Simulation summary

butanal adsorbed on bare TiN(100), molecularly adsorbed at 0.86 per nm² by r²SCAN+rVV10 -> shortest C-Ti bond length between adsorbate and surface 2.26 Å, shortest O-Ti bond length between adsorbate and surface 1.83 Å, largest change in d(C–O) from the free to the adsorbed molecule 0.227 Å, largest-magnitude change in C-C bond length on adsorption (signed) 0.021 Å, largest change in d(C–H) from the free to the adsorbed molecule 0.015 Å